Ni2Al3 in P-3m1, Cu solute, chemical-potential range limited by precipitation of the pure elements or by vacancies forming spontaneously, without other compounds as competing phases by r2SCAN (remark: this method missed its lab check; this route is in doubt) => equilibrium activation energy for diffusion by the Al vacancy mechanism, relative to its most stable site (Ni-rich limit) 3.20 eV, equilibrium E_a for Al-vacancy-assisted diffusion from the ground-state site, Al-rich 6.50 eV